{"formula": "Ta3Mn", "sg": "P4/mmm", "case": "V substituting for Ta (13-fold site), 1 in 24", "xc": "DFT (PBEsol)", "ΔE_sub [eV]": 0.24}